First-principles data

Within DFT-HSE06, SrGa2P2 in #166 is found to have a theoretical direct band gap of 0.98 eV, a ρ_calc of 4.27 g/cm³ and an energy relative to competing phases of 11 meV atom⁻¹.